Calculated properties

Within PBEsol, Na at the Si position in Si2Y (P6/mmm) (dopant: Na, 6.25%) (remark: doubtful) is found to have a N(E) within ~0.4 eV of E_F of 0.477 states/eV per atom. Within r2SCAN+SOC, a neutral Sr vacancy (8-fold site) in Sr2Ti2O5 (P4/mmm) (36-atom cell) is found to have a N(E) within ~0.4 eV of E_F of 0.355 states/eV per atom. The (10-10) facet of Cu3Ga2Mg (P63/mmc) (slab thickness = 10.8 Å) was studied in HSE06, where its computed band gap equals 0.0 eV. Within r2SCAN+SOC, a neutral Pt vacancy defect (site 4 of 5) in PdPt14W (P4/mmm) (cell size N_atoms = 32) is found to have a N(E) within ~0.4 eV of E_F of 1.050 states/eV per atom. AsBiSr (Cmcm) was studied in PBEsol, where its atomic volume equals 29 Å3/atom. Within HSE06, Ba4Ca2GeSnTe8 (C2/m) is found to have an atomic volume of 37 Å3/atom. The (110) facet of CoFe3Mn (Imm2) (slab thickness = 6.0 Å) was studied in r²SCAN, where its magnetization M equals 2.7 Bohr magnetons per atom. Si at the Zn position in orthorhombic perovskite GeO3Zn (substituted fraction x = 1/8) was studied in r2SCAN+D3(BJ) (remark: doubtful: the moment doesn't fit the electron count, so bands are partly filled on this k-mesh), where its computed largest E_g near the Fermi energy equals 1.952 eV and its computed occupied-unoccupied gap equals 0.000 eV. Within MS0, ZrSe2 (C2/m) is found to have a computed largest E_g near the Fermi energy of 0.593 eV and a computed occupied-unoccupied gap of 0.593 eV. When ZrSe2 (P-3m1) is measured, the band gap is 1.2 eV. Within r²SCAN, the (010) facet of güggenite (Cu2MgO3) (slab thickness = 9.3 Å) is found to have a N(E) within ~0.2 eV of E_F of 0.562 states/eV per atom. Within r²SCAN, Bi at the Sb position (next to 1 Au, 2 Pd and 1 Sb) in AuPd3Sb8 (R-3) (substituted fraction x = 1/16) is found to have a N(E) within ~0.4 eV of E_F of 0.340 states/eV per atom. The (010) facet of Hg2Te3Zn (Cc) (slab thickness = 20.3 Å) was studied in PBEsol, where its E_surf equals 0.3 J/m². Within PBEsol, the (101) facet of Cr4FeNb5 (P4/mmm) (slab thickness = 6.0 Å) is found to have a workfunction of 3.9 eV. MgBeGe2P3Sb (P1) was studied in HSE06, where its atomic volume equals 21 Å3/atom. PdSr2 (I4/mmm) was studied in PBEsol, where its N(E) within ~0.4 eV of E_F equals 0.634 states/eV per atom. Within HISS, the (11-20) facet of Bi2O6U (P-3m1) (slab thickness = 3.9 Å) is found to have an EA of 2.8 eV. IrSbTe (P213) was studied in HSE06, where its m_e* equals 0.84 m_e. Ti at the W position in Co2FeW (P4/mmm) (substituted fraction x = 1/8) was studied in r²SCAN, where its lattice parameter a equals 3.532 Å, its unit-cell edge length c equals 3.613 Å, its average distance from the dopant site to its 12 nearest neighbors equals 2.529 Å and its relative change in mean atomic volume equals -0.134 %. Within HSE06, neutral interstitial C in TaV2W3 (P4/mmm) (cell size N_atoms = 24) is found to have a N(E) within ~0.4 eV of E_F of 0.555 states/eV per atom. Within rev-vdW-DF2, an ultrathin sheet of SbSe (C2/m) (layer count 3) is found to have a cleavage energy E_cl of 0.4 J/m². Within OFR2, neutral antisite Pd on the In sublattice in CuIn3La3Pd2 (P31m) (cell size N_atoms = 27) is found to have a N(E) within ~0.4 eV of E_F of 0.618 states/eV per atom. The (110) facet of Co2Fe3Ni (P4mm) (slab thickness = 6.9 Å) was studied in HISS, where its N(E) within ~0.2 eV of E_F equals 0.184 states/eV per atom, its near-E_F spin polarization equals 36.80 % and its largest atomic spin magnetic moment equals 3.365 μ_B. ZrVPt6 (P4/mmm) was studied in r²SCAN, where its lattice parameter a equals 3.966 Å and its unit-cell edge length c equals 7.927 Å. Within LDA, the (101) surface of Pd3ZnIn2 (P4/mmm) (12.0 Å film) is found to have a workfunction of 4.4 eV. The (010) facet of C6NbSc3Ta2 (C2/m) (slab thickness = 14.3 Å) was studied in HSE06 (remark: doubtful: it includes the strain energy of another functional's geometry), where its E_surf equals 3.4 J/m². The (010) facet of AlCoLa (C2/m) (slab thickness = 4.4 Å) was studied in PBEsol, where its N(E) within ~0.2 eV of E_F equals 0.714 states/eV per atom. A neutral O vacancy in Ba2MgSeO6 (Fm-3m) (40-atom cell, from the pure elements) was studied in PBEsol, where its energy of formation equals 2.3 eV. Within optB88-vdW, the (110) facet of N5Sc4Ti (I4/mmm) (slab thickness = 4.4 Å) (remark: doubtful: it includes the strain energy of another functional's geometry) is found to have an E_surf of 1.5 J/m². The (10-10) surface of TaPd3 (P63/mmc) (14.2 Å film) was studied in HSE03, where its workfunction equals 4.8 eV. Se at the P position in BGaP2 (P-4m2) (substituted fraction x = 1/16) was studied in PET-OMat-S (machine-learned potential), where its energy of substitution equals 0.8 eV. CoPd2PtSe6 (R-3) was studied in PBEsol, where its polycrystalline transverse sound velocity equals 1.851 km s⁻¹ and its Debye temperature derived from elastic moduli equals 233.5 K. The (100) facet of Au2PdZn6 (C2/m) (slab thickness = 16.7 Å) was studied in optPBE-vdW, where its workfunction equals 4.5 eV.